DFT results

In6As5Sb in P-4m2 | r2SCAN+D3(BJ)-ATM | E_form -0.34 eV atom⁻¹
NbHfTaC3 in Imm2 | DFT-r2SCAN | E_form -0.88 eV atom⁻¹
In2Ga3BP6 in No. 25 | PET-OMat-S (machine-learned potential) | E_form -0.19 eV atom⁻¹
VAlO2 in No. 166 | rMS-RPBEl (remark: doubtful: the cells may be in different spin or electronic states, so their differences needn't come from the stated change) | E_form -1.76 eV atom⁻¹
Sn3Si2Ge2C3 in No. 8 | DFT-HSE06 | E_form 0.52 eV atom⁻¹
MgTiIrGa in No. 216 | DFT-PBEsol | E_form -0.57 eV atom⁻¹
ordered Hf0.75Zr0.25S1.25Te0.75 in No. 156 | HSE06+D3(BJ) (remark: doubtful: it includes the strain energy of another functional's geometry) | E_form -1.50 eV atom⁻¹
Ba2TiGeO6 in No. 225 | DFT-r2SCAN | E_form -2.89 eV atom⁻¹
LaNi2AsN in Cmcm | DFT-HSE06 | E_form -0.76 eV atom⁻¹
LiZnAs in No. 186 | PET-OMAD-S (machine-learned potential) | E_form -0.49 eV atom⁻¹
LaAuOSe in No. 129 | MS1 | E_form -1.95 eV atom⁻¹
ZrPbO4 in I-4m2 | DFT (LDA) (remark: doubtful: it includes the strain energy of another functional's geometry) | E_form -2.36 eV atom⁻¹